DFT results

- O vacancy near the interface of orthorhombic HfO₂(100) on amorphous SiO₂, 1.8 Å into the orthorhombic HfO2 from interface 2, total charge +1, reaction: H in the O vacancy → the vacancy + H on a nearby anion: r2SCAN + transition-state theory with a kT/h prefactor (remark: one path at one site in one model; not checked against measurements) lg(kf/s⁻¹), ZPE-corrected, at 125 °C -17.1, lg(kf/s⁻¹), ZPE-corrected, at 400 °C -4.6, log10 of the ZPE-corrected reverse rate constant in s⁻¹ at 125 °C 4.3, log10 of the ZPE-corrected reverse rate constant in s⁻¹ at 400 °C 8.0
- a regular Si-O bond near the interface of SiO2 on the polar faces of GaN, 1.3 Å into the amorphous SiO2 from interface 1, the Ga face, (0001), of GaN against SiO2, total charge 0, reaction: among the atoms of Si-O + HCl, a step that breaks O-H and forms O-H: r2SCAN + transition-state theory with a kT/h prefactor (remark: one path at one site in one model; a more direct path may be much lower; not checked against measurements) lg(kf/s⁻¹), ZPE-corrected, at 125 °C 1.0, lg(kf/s⁻¹), ZPE-corrected, at 400 °C 6.1, log10 of the ZPE-corrected reverse rate constant in s⁻¹ at 125 °C -1.6, log10 of the ZPE-corrected reverse rate constant in s⁻¹ at 400 °C 4.6
- trivalent Ge center back-bonded to two Ge atoms and one O atom near the Ge(001)/GeO₂ interface, 0.9 Å into the Ge from interface 1, total charge 0, reaction: among the atoms of Ge-Cl + H2O, a step that breaks Ge-Cl and O-H and forms Ge-O, Ge-Cl, Ge-O and O-H: r2SCAN+rVV10 + transition-state theory with a kT/h prefactor (remark: one path at one site in one model; a more direct path may be much lower; may include a change elsewhere in the stack; more than one step, with one saddle converged; not checked against measurements) lg(kf/s⁻¹), ZPE-corrected, at 125 °C 5.7, lg(kf/s⁻¹), ZPE-corrected, at 400 °C 8.9, log10 of the ZPE-corrected reverse rate constant in s⁻¹ at 125 °C 2.8, log10 of the ZPE-corrected reverse rate constant in s⁻¹ at 400 °C 7.1
- As dangling bond (backed by three Ga) near the interface of HfO₂ on GaAs(110), 1.2 Å into the GaAs from interface 2, the lower (110) face of GaAs against HfO2, total charge 0, reaction: As• + NH3 → As-NH2 + H: RPBE + transition-state theory with a kT/h prefactor (remark: one path at one site in one model; the released atom ends up bonded, not free; more than one step, with one saddle converged; not checked against measurements) lg(kf/s⁻¹), ZPE-corrected, at 125 °C -11.0, lg(kf/s⁻¹), ZPE-corrected, at 400 °C -1.0
- Si dangling bond (backed by one Ge, one O and one Si) near the interface of HfO₂/SiO₂ on Si₀.₅Ge₀.₅(001) strained to Si, 0.7 Å into the Si0.5Ge0.5 from interface 1, the upper (001) face of Si0.5Ge0.5 against SiO2, total charge 0, reaction: Si-H → H in one of that atom's back bonds: HISS + transition-state theory with a kT/h prefactor (remark: one path at one site in one model; the same calculation in HSE06 missed its lab check) lg(kf/s⁻¹), ZPE-corrected, at 125 °C -17.1, lg(kf/s⁻¹), ZPE-corrected, at 400 °C -4.6
- undercoordinated Si atom (two bonds to O, one to Si, one dangling) near the boundary between SiO₂ and the (110) surface of Si₀.₇₅Ge₀.₂₅ strained to a Si substrate, 1.4 Å into the amorphous SiO2 from interface 1, total charge -1, reaction: Si-H → H in one of that atom's back bonds: HISS + transition-state theory with a kT/h prefactor (remark: one path at one site in one model; the bonds that change differ from those named; the reactants have a lower arrangement; the same calculation in HSE06 missed its lab check) lg(kf/s⁻¹), ZPE-corrected, at 125 °C 9.3, lg(kf/s⁻¹), ZPE-corrected, at 400 °C 11.0
- vacant O site near the boundary between non-crystalline Al₂O₃ and non-crystalline SiO₂, 0.5 Å into the amorphous SiO2 from interface 1, total charge +2, reaction: H in the O vacancy + H on a nearby anion → the vacancy + H2: r2SCAN + transition-state theory with a kT/h prefactor (remark: one path at one site in one model; an end point may not be fully relaxed; not checked against measurements) lg(kf/s⁻¹), ZPE-corrected, at 125 °C -3.8, lg(kf/s⁻¹), ZPE-corrected, at 400 °C 3.3
- Si dangling bond back-bonded to three O atoms near the interface of SiO₂ on Si₀.₅Ge₀.₅(001) strained to Si, 3.6 Å into the amorphous SiO2 from interface 2, total charge 0, reaction: Si-F + H2O → Si-OH + HF: RPBE + transition-state theory with a kT/h prefactor (remark: one path at one site in one model; not checked against measurements) lg(kf/s⁻¹), ZPE-corrected, at 125 °C -0.8, lg(kf/s⁻¹), ZPE-corrected, at 400 °C 5.0
- regular Si-N bond at the nitrogen-treated SiO₂/4H-SiC interface, polar faces, 0.3 Å into the amorphous SiO2 from interface 1, the Si face, (0001), of 4H-SiC against nitrided SiO2, total charge 0, reaction: Si-N + NH3 → Si-NH2 + H-N: r2SCAN + transition-state theory with a kT/h prefactor (remark: one path at one site in one model; more than one step, with one saddle converged; not checked against measurements) lg(kf/s⁻¹), ZPE-corrected, at 125 °C -25.0, lg(kf/s⁻¹), ZPE-corrected, at 400 °C -9.3, log10 of the ZPE-corrected reverse rate constant in s⁻¹ at 125 °C 2.3, log10 of the ZPE-corrected reverse rate constant in s⁻¹ at 400 °C 6.9
- Si dangling bond back-bonded to two N and one O near the Si₄O₅N₂/Si(001) interface, 1.9 Å into the amorphous Si4O5N2 from interface 1, total charge 0, reaction: Si-Cl + H2O → Si-OH + HCl: HISS + transition-state theory with a kT/h prefactor (remark: one path at one site in one model; more than one step, with one saddle converged; not checked against measurements) lg(kf/s⁻¹), ZPE-corrected, at 125 °C -10.6, lg(kf/s⁻¹), ZPE-corrected, at 400 °C -0.7, log10 of the ZPE-corrected reverse rate constant in s⁻¹ at 125 °C -16.9, log10 of the ZPE-corrected reverse rate constant in s⁻¹ at 400 °C -4.5
- non-defective In-O bond near the Al₂O₃-on-In₀.₅Ga₀.₅As(001) interface (cation-terminated), 0.5 Å into the amorphous Al2O3 from interface 1, the upper cation-terminated (001) face of In0.5Ga0.5As against Al2O3, total charge 0, reaction: In-O + H2O → In-OH + H-O: r2SCAN+rVV10 + transition-state theory with a kT/h prefactor (remark: one path at one site in one model; not checked against measurements) lg(kf/s⁻¹), ZPE-corrected, at 125 °C 7.0, lg(kf/s⁻¹), ZPE-corrected, at 400 °C 9.7
- regular network Si-O bond near the interface of a-SiO₂ with an a-La₂O₃ overlayer, 2.7 Å into the amorphous SiO2 from interface 1, total charge 0, reaction: Si-O + HCl → Si-Cl + H-O: RPBE + transition-state theory with a kT/h prefactor (remark: one path at one site in one model; not checked against measurements) lg(kf/s⁻¹), ZPE-corrected, at 125 °C -27.6, lg(kf/s⁻¹), ZPE-corrected, at 400 °C -10.8, log10 of the ZPE-corrected reverse rate constant in s⁻¹ at 125 °C -32.6, log10 of the ZPE-corrected reverse rate constant in s⁻¹ at 400 °C -13.8
- an N dangling bond (backed by two Ga and one Al) near the interface of Si3N4 on the polar faces of Al0.25Ga0.75N, 0.9 Å into the Al0.25Ga0.75N from interface 2, the N face, (000-1), of Al0.25Ga0.75N against Si3N4, total charge 0, reaction: N-H + H′2 → N-H′ + HH′: HSE06 + transition-state theory with a kT/h prefactor (remark: one path at one site in one model; not checked against measurements) lg(kf/s⁻¹), ZPE-corrected, at 125 °C -12.5, lg(kf/s⁻¹), ZPE-corrected, at 400 °C -1.9, log10 of the ZPE-corrected reverse rate constant in s⁻¹ at 125 °C -12.5, log10 of the ZPE-corrected reverse rate constant in s⁻¹ at 400 °C -1.9
- N-vacancy defect near the interface of pseudomorphically strained Al₀.₂₅Ga₀.₇₅N on GaN(0001), 1.6 Å into the GaN from interface 1, the Ga face, (0001), of GaN against Al0.25Ga0.75N, total charge +2, reaction: H in the N vacancy → the vacancy + H on a nearby anion: HISS + transition-state theory with a kT/h prefactor (remark: one path at one site in one model; an end point may not be fully relaxed; not checked against measurements) lg(kf/s⁻¹), ZPE-corrected, at 125 °C -20.3, lg(kf/s⁻¹), ZPE-corrected, at 400 °C -6.5, log10 of the ZPE-corrected reverse rate constant in s⁻¹ at 125 °C 1.2, log10 of the ZPE-corrected reverse rate constant in s⁻¹ at 400 °C 6.2
- intact Si-N bond near the interface of nitrided SiO₂ on Si(001), 1.5 Å into the amorphous SiO2 from interface 1, total charge 0, reaction: Si-N + NH3 → Si-NH2 + H-N: RPBE + transition-state theory with a kT/h prefactor (remark: one path at one site in one model; the bonds that change differ from those named; not checked against measurements) lg(kf/s⁻¹), ZPE-corrected, at 125 °C 3.5, lg(kf/s⁻¹), ZPE-corrected, at 400 °C 7.6, log10 of the ZPE-corrected reverse rate constant in s⁻¹ at 125 °C 8.4, log10 of the ZPE-corrected reverse rate constant in s⁻¹ at 400 °C 10.5
- missing O atom near the interface of Al-doped HfO₂/SiO₂ on an Si(001) substrate, 0.2 Å into the amorphous HfO2 from interface 3, the second interface of SiO2 with HfO2, total charge +1, reaction: H in the O vacancy → the vacancy + H on a nearby anion: r2SCAN + transition-state theory with a kT/h prefactor (remark: one path at one site in one model; an end point may not be fully relaxed; not checked against measurements) lg(kf/s⁻¹), ZPE-corrected, at 125 °C -13.2, lg(kf/s⁻¹), ZPE-corrected, at 400 °C -2.3
- an As dangling bond (backed by two Ga) near the interface of Al2O3 on As-terminated GaAs(001), 0.7 Å into the GaAs from interface 1, the upper As-terminated (001) face of GaAs against Al2O3, total charge 0, reaction: As-H → H in one of that atom's back bonds: r2SCAN + transition-state theory with a kT/h prefactor (remark: one path at one site in one model; the bonds that change differ from those named; not checked against measurements) lg(kf/s⁻¹), ZPE-corrected, at 125 °C -8.3, lg(kf/s⁻¹), ZPE-corrected, at 400 °C 0.6
- O vacancy near the interface of amorphous Al₂O₃ on single-layer WSe₂, 1.7 Å into the amorphous Al2O3 from interface 1, total charge +2, reaction: H in the O vacancy + H on a nearby anion → the vacancy + H2: r2SCAN+rVV10 + transition-state theory with a kT/h prefactor (remark: one path at one site in one model; may include a change elsewhere in the stack; a higher saddle may be missing; an end point may not be fully relaxed; more than one step, with one saddle converged; the reactants have a lower arrangement; not checked against measurements) lg(kf/s⁻¹), ZPE-corrected, at 125 °C -2.0, lg(kf/s⁻¹), ZPE-corrected, at 400 °C 4.3
- a Si dangling bond (backed by three Si) near the interface of HfO2 on Si(001), 0.7 Å into the Si from interface 2, the lower (001) face of Si against HfO2, total charge 0, reaction: Si-H + H2O → Si-OH + H2: HSE06 + transition-state theory with a kT/h prefactor (remark: one path at one site in one model; an end point may not be fully relaxed; more than one step, with one saddle converged; not checked against measurements) lg(kf/s⁻¹), ZPE-corrected, at 125 °C 3.7, lg(kf/s⁻¹), ZPE-corrected, at 400 °C 7.7
- V_O defect in the vicinity of the interface between Al₂O₃ and the In-terminated (001) surface of InP, 1.1 Å into the amorphous Al2O3 from interface 1, the upper cation-terminated (001) face of InP against Al2O3, total charge +1, reaction: H in the O vacancy → the vacancy + H on a nearby anion: HSE06 + transition-state theory with a kT/h prefactor (remark: one path at one site in one model; not checked against measurements) lg(kf/s⁻¹), ZPE-corrected, at 125 °C 1.2, lg(kf/s⁻¹), ZPE-corrected, at 400 °C 6.2
- near-interface Ga dangling bond backed by three N, SiO₂ on the polar faces of Al₀.₂₅Ga₀.₇₅N, 0.6 Å into the Al0.25Ga0.75N from interface 1, the metal face, (0001), of Al0.25Ga0.75N against SiO2, total charge 0, reaction: among the atoms of Ga-H + H2O, a step that breaks Ga-H, Ga-O and O-H and forms Al-O, Ga-O and H-H: RPBE + transition-state theory with a kT/h prefactor (remark: one path at one site in one model; a more direct path may be much lower; may include a change elsewhere in the stack; not checked against measurements) lg(kf/s⁻¹), ZPE-corrected, at 125 °C 0.4, lg(kf/s⁻¹), ZPE-corrected, at 400 °C 5.7, log10 of the ZPE-corrected reverse rate constant in s⁻¹ at 125 °C 10.2, log10 of the ZPE-corrected reverse rate constant in s⁻¹ at 400 °C 11.5
- near-interface Al-O bond in amorphous Al₂O₃/SnO(001), 0.4 Å into the amorphous Al2O3 from interface 1, total charge 0, reaction: Al-O + H2 → Al-H + H-O: HISS + transition-state theory with a kT/h prefactor (remark: one path at one site in one model; an end point may not be fully relaxed; may include a change elsewhere in the stack; not checked against measurements) lg(kf/s⁻¹), ZPE-corrected, at 125 °C 8.7, lg(kf/s⁻¹), ZPE-corrected, at 400 °C 10.7
- unsaturated bond on a C atom bonded to three Si atoms, close to the interface of Al₂O₃ on 4H-SiC(0001), 0.9 Å into the 4H-SiC from interface 2, the C face, (000-1), of 4H-SiC against Al2O3, total charge 0, reaction: C-H → bare C + H on a nearby anion: HSE06 + transition-state theory with a kT/h prefactor (remark: one path at one site in one model; a higher saddle may be missing; this method missed its lab check) lg(kf/s⁻¹), ZPE-corrected, at 125 °C -36.6, lg(kf/s⁻¹), ZPE-corrected, at 400 °C -16.1, log10 of the ZPE-corrected reverse rate constant in s⁻¹ at 125 °C 2.4, log10 of the ZPE-corrected reverse rate constant in s⁻¹ at 400 °C 6.9
- regular bond between Al and O near the interface of amorphous Al₂O₃ on monolayer MoS₂, 2.1 Å into the amorphous Al2O3 from interface 1, total charge 0, reaction: among the atoms of Al-O + HF, a step that breaks Al-O, Al-O, Al-O and O-H and forms Al-O, Al-O and O-H: HSE06+D3(BJ) + transition-state theory with a kT/h prefactor (remark: one path at one site in one model; a more direct path may be much lower; may include a change elsewhere in the stack; not checked against measurements) lg(kf/s⁻¹), ZPE-corrected, at 125 °C 7.3, lg(kf/s⁻¹), ZPE-corrected, at 400 °C 9.8, log10 of the ZPE-corrected reverse rate constant in s⁻¹ at 125 °C 2.8, log10 of the ZPE-corrected reverse rate constant in s⁻¹ at 400 °C 7.2